Simulation summary

We ran DFT-r2SCAN on CSnTi2 MAX phase and found that its ρ is 6.32 g cm⁻³, its energy relative to competing phases is -40 meV atom⁻¹, its E_coh per atom is 5.86 eV atom⁻¹ and its DOS at the Fermi level is 0.43 per eV per atom. In experiments on it, the density is 6.36 g/cm³.
When Ba2ClSb (No. 166) is calculated with r²SCAN+rVV10, the ρ is 4.61 g cm⁻³, the energy relative to competing phases is 76 meV atom⁻¹ and the E_coh per atom is 4.07 eV atom⁻¹.
We ran DFT-r2SCAN on CHf2N (No. 166) and found that its ρ is 13.19 g cm⁻³, its energy relative to competing phases is -4 meV atom⁻¹, its E_coh per atom is 7.84 eV atom⁻¹ and its DOS at the Fermi level is 0.22 per eV per atom.
We ran DFT-r2SCAN on BeHfSi (No. 194) and found that its ρ is 8.52 g cm⁻³, its energy relative to competing phases is -89 meV atom⁻¹, its E_coh per atom is 5.63 eV atom⁻¹ and its DOS at the Fermi level is 0.12 per eV per atom.